Q: What does PET-OMat-S (machine-learned potential) give for rhombohedral Cd$_{2}$AsCl [R$\bar{3}$m, rhombohedral] (remark: without LO-TO splitting)?
A: The highest zone-center phonon frequency is 148 cm-1.

Q: What does MACE-MPA-0 (machine-learned potential) give for orthorhombic aluminum indium nitride Al$_{2}$InN$_{3}$ [Cmc2$_{1}$, orthorhombic] ((001) biaxial strain, ε = +1.5%) (remark: without LO-TO splitting)?
A: The highest zone-center phonon frequency is 680 cm-1.

Task: estimate the SevenNet-0 (machine-learned potential) result for Mg2SnGeO6 [R3] (at 4 GPa) (remark: without LO-TO splitting).
Answer: highest zone-center phonon frequency 647 cm-1

Task: estimate the DFT (PBEsol) result for SrAg2Si2 [I4/mmm] (remark: without LO-TO splitting).
Answer: highest zone-center phonon frequency 406 cm-1